Simulation summary

At the r2SCAN+U level, Rb<sub>2</sub>TlPuCl<sub>6</sub> (P2<sub>1</sub>/c, No. 14) shows an energy above hull of 24 meV/atom and a density of 3.99 g/cm³.
At the r2SCAN shifted to the HSE06 gap level, NaLaRu<sub>2</sub>O<sub>8</sub> (P1, No. 1) shows a calculated onset above band gap of 0.00 eV, an onset of direct absorption at 10 per μm of 2.61 eV, a direct absorption at 589 nm of 0.00 per μm and an efficiency of an ideal solar cell 0.5 μm thick by direct absorption of 13.2 %.